Crystal, Space group, Method, Result
ScVIr2Sb2, Pmn2_1, r²SCAN, effective mass of electrons 1.20 m_0
Cs2Pa2Se5, Cmce, r2SCAN+rVV10, formation energy per atom -1.67 eV per atom
RhZnGa, C2/m, r²SCAN, V/N 13.9 Å³ per atom
Sc3AlGe2, Immm, r²SCAN, bare plasma frequency ω_pl 3.19 eV; root mean square (RMS) electron velocity on the Fermi surface 3.61 ×10⁵ m/s; ρ·λ 18.2 ×10⁻¹⁶ Ω m²; lowest free-carrier plasma energy 2.12 eV; Drude plasma energy (maximum over directions) 4.25 eV; figure of merit ρλ along the optimal transport axis 10.2 ×10⁻¹⁶ Ω m²